According to r²SCAN+rVV10, the band of the Ru-O stretch of OH bonded to Hf and Ru (mixed with the bend of OH bonded to Hf and Ru; one mode per cell) at the reacting site after the step O-H* + Ru(EtCp)(dmpd) → O-Ru(EtCp)* + Hdmpd (dmpd = 2,4-dimethylpentadienyl) on hydroxyl-terminated monoclinic HfO$_{2}$(-111) with 2.3 terminal and 2.3 bridged OH per nm² (computational cell 1.3 nm² in area) (remark: the product may have lower forms) has a mean length of the bonds involved in the stretch of 2.092 Å and a longitudinal Cartesian force constant between the bonded atoms of 8.4 eV/Å².

At the r²SCAN+rVV10 level, the band of the Si-O stretch of OH bonded to Si (mixed with the bend of OH bonded to Si; motion of the slab's own bonds; the lower in wavenumber of 2 such; one mode per cell) at the reacting site before the step O-MoCl4* + H2O → O-MoCl3(OH)* + HCl (earlier: MoCl5 binds at O-H and loses Cl as HCl) on (101) surface of α-cristobalite SiO$_{2}$ with 4.9 Q³ silanols/nm² (computational cell 1.6 nm² in area) shows a mean length of the bonds involved in the stretch of 1.628 Å, a longitudinal Cartesian force constant between the bonded atoms of 26.4 eV/Å² and an assigned motion's contribution to the vibrational band of 58 %.

At the rev-vdW-DF2 level, the band of the Mo-O stretch of O bonded to Mo (one mode per cell) at the reacting site after the step O-H* + O-MoO2Cl* → (O)2MoO2* + HCl (earlier: MoO2Cl2 binds at O-H and loses Cl as HCl) on silicon (100)-(2×1) surface with one OH group and one hydrogen atom per dimer and the groups lined up on one side of the row (computational cell 1.2 nm² in area) (remark: the product may have lower forms) shows a mean length of the bonds involved in the stretch of 1.698 Å.

At the r²SCAN+rVV10 level, the band of the antisymmetric C-H stretch of CH3 bonded to N (2 modes per cell) at the reacting site after the step NMe2* → MeN=CH2* + H* (earlier: NMe2 is adsorbed alone) on clean Mo(110) (computational cell 1.1 nm² in area) (remark: the product may have lower forms) shows a mean length of the bonds involved in the stretch of 1.095 Å and a longitudinal Cartesian force constant between the bonded atoms of 29.1 eV/Å².

According to rev-vdW-DF2, the band of the Mo-O stretch of O bonded to Mo (the higher in wavenumber of 2 such; one mode per cell) at the reacting site after the step O-H* + O-MoO2Cl* → (O)2MoO2* + HCl (earlier: MoO2Cl2 binds at O-H and loses Cl as HCl) on amorphous InGaZnO$_{4}$ slab bearing 6.9 OH per square nanometer of surface (computational cell 1.2 nm² in area) (remark: one small patch, and a learned potential made the glass; the product may have lower forms) has a mean length of the bonds involved in the stretch of 1.704 Å.

At the DFT-PBEsol level, the band of the Si-O stretch of O bonded to two Al and Si (one mode per cell) at the reacting site after the step O-H* + O-SiMe2(NMe2)* → (O)2SiMe2* + HNMe2 (earlier: SiMe2(NMe2)2 binds at O-H and loses NMe2 as HNMe2) on surface-hydroxylated α-Al$_{2}$O$_{3}$(0001) with bridge-bonded OH at an areal density of 15.3 nm⁻² (computational cell 1.4 nm² in area) (remark: the product may have lower forms) shows a mean length of the bonds involved in the stretch of 1.660 Å.

According to DFT-PBEsol, the band of the antisymmetric C-H stretch of CH3 bonded to three Ru (2 modes per cell) at the reacting site after the step SiMe3* → SiMe2* + Me* (earlier: SiMe3(NMe2) dissociates at its bond to NMe2) on clean Ru(0001) (computational cell 1.0 nm² in area) (remark: the product may have lower forms) has a mean length of the bonds involved in the stretch of 1.133 Å.

At the DFT-PBEsol level, the band of the symmetric N-H stretch of weakly hydrogen-bonded NH2 bonded to Si (one mode per cell) at the reacting site after the step N-H* + SiMe3(NMe2) → N-SiMe3* + HNMe2 on amorphous Si$_{3}$N$_{4}$ slab bearing 4.3 NH$_{2}$ and 4.3 NH per square nanometer of surface (computational cell 1.2 nm² in area) (remark: one small patch, and a learned potential made the glass; the product may have lower forms) shows a mean length of the bonds involved in the stretch of 1.030 Å.

At the DFT-PBEsol level, the band of the Ge-S stretch of SH bonded to Ge and Hf (one mode per cell) at the reacting site after the step S-H* + HfCl4 → S-HfCl3* + HCl on Ge(100)-(2×1), with one SH and one H on each dimer, and every SH on the same side of the row (1.3 nm² cell) (remark: the product may have lower forms) shows a mean length of the bonds involved in the stretch of 2.333 Å.